First-principles data

| crystal | space group | case | theory | surface energy σ [J/m2] |
|---|---|---|---|---|
| monoclinic NaAgIn2Se4 | P2/c | (001) slab | r2SCAN+rVV10 | 0.57 |